DFT (r2SCAN) predicts that Th3Pd2Al7 in R-3m has a theoretical density of 7.66 g/cc, an energy relative to the most stable decomposition products of 7 meV atom⁻¹, an energy of cohesion of 4.96 eV/atom and an electronic DOS g(E_F) of 0.43 per eV per atom.
r²SCAN+rVV10, with independent particles gives tetragonal BiInSn in #107 a film extinction coefficient at 193 nm of 1.96, a film refractive index at 193 nm of 0.27 and an absorber thickness for OD = 3 at λ = 193 nm of 62 nm.
optB86b-vdW gives TiW7 in R-3m a net magnetization of 0.00 μ_B/atom.
r²SCAN+rVV10 predicts that tetragonal AlGe2Sb in #122 has a theoretical density of 4.67 g/cc, an energy relative to the most stable decomposition products of 149 meV atom⁻¹ and an energy of cohesion of 3.64 eV/atom.